r2SCAN+U predicts that CsNiO2 in C2/m has a formation enthalpy of -1.23 eV atom⁻¹. r2SCAN predicts that Zn$_3$VSiN$_5$ in P1 has a formation enthalpy of -0.71 eV atom⁻¹.